{"compound": "a-Al0.5B0.45Zr0.05Ox", "method": "DFT (r2SCAN)", "remark": "a learned potential made the glass", "static k value": 6.51}
{"compound": "amorphous silicon yttrium calcium oxynitride (Si0.7Y0.18Ca0.12O0.768N0.681)", "method": "DFT (r2SCAN)", "remark": "a learned potential made the glass", "static k value": 10.9}
{"compound": "a-Zr0.36Al0.26La0.26Ti0.12Ox", "method": "DFT (r2SCAN)", "remark": "a learned potential made the glass", "static k value": 20.1}
{"compound": "amorphous hafnium zirconium silicon oxynitride (Hf0.61Zr0.2Si0.19O1.31N0.46)", "method": "DFT (r2SCAN)", "remark": "a learned potential made the glass", "static k value": 18.7}
{"compound": "a-Sn0.41Si0.24In0.18Ga0.17Ox", "method": "DFT (r2SCAN)", "remark": "a learned potential made the glass", "static k value": 11.9}
{"compound": "a-Si0.42Zn0.29Ge0.17Al0.12Ox", "method": "DFT (r2SCAN)", "remark": "a learned potential made the glass", "static k value": 6.81}
{"compound": "a-Zn0.36Ga0.33W0.17In0.14Ox", "method": "DFT (r2SCAN)", "remark": "a learned potential made the glass", "static k value": 12.5}
{"compound": "a-Se0.66Ge0.21As0.13", "method": "DFT (r2SCAN)", "remark": "a learned potential made the glass", "static k value": 8.88}
{"compound": "a-Te0.42Se0.29Ge0.16S0.13", "method": "DFT (r2SCAN)", "remark": "a learned potential made the glass", "static k value": 15.7}
{"compound": "a-Zn0.66Hf0.25In0.09Ox", "method": "DFT (r2SCAN)", "remark": "a learned potential made the glass", "static k value": 16.3}
{"compound": "amorphous Si41Zr24Al18La17 oxide", "method": "DFT (r2SCAN)", "remark": "a learned potential made the glass", "static k value": 11.4}
{"compound": "a-In0.55Hf0.29Sn0.16Ox", "method": "DFT (r2SCAN)", "remark": "a learned potential made the glass", "static k value": 16.1}